Calculated properties

[r²SCAN] AlB2-type TaB2, Ce replacing Ta, 25% Ce doping: density of electronic states g(E) within roughly 0.4 eV on either side of the Fermi level = 0.381 states/eV per atom
[HSE] MgYCu (space group Pbcm), Al replacing Mg, 1 in every 8 substituted: density of electronic states g(E) within roughly 0.4 eV on either side of the Fermi level = 0.533 states/eV per atom
[optB88-vdW] La3NiCu3 (space group P-1): density of electronic states g(E) within roughly 0.4 eV on either side of the Fermi level = 0.794 states/eV per atom
[SCAN] Ti4ZnGe7 (space group I-4m2), Si replacing Ge (site 3 of 5), 14.3% Si doping: density of electronic states g(E) within roughly 0.4 eV on either side of the Fermi level = 0.368 states/eV per atom
[AM05] SnGeIn4Se8 (space group R3m), neutral vacant Se site (next to 3 In and 1 Sn), 28-atom supercell: density of electronic states g(E) within roughly 0.4 eV on either side of the Fermi level = 0.128 states/eV per atom
[vdW-DF-cx] hexagonal TiB2: density of electronic states g(E) within roughly 0.4 eV on either side of the Fermi level = 0.140 states/eV per atom
[SOGGA] Sc3BC3 (space group P4/mmm), neutral vacant Sc site (6-fold site), 28-atom supercell: density of electronic states g(E) within roughly 0.4 eV on either side of the Fermi level = 0.247 states/eV per atom
[rev-vdW-DF2] WPd7 (space group I4/mmm), Cu substituting for Pd (next to 8 Pd and 4 W), 14.3% Cu: density of electronic states g(E) within roughly 0.4 eV on either side of the Fermi level = 0.953 states/eV per atom